DFT results

tantalum selenide TaSe2 in No. 58
functional: PBE
calculated band gap: 0.00 eV
expt.: TaSe2 (phase not stated): band gap 0 eV (a metal, no gap)